Calculated properties

Within HSE06, Sr2AlSbO6 (space group Fm-3m) is found to have a mean atomic volume of 11.7 Å3/atom.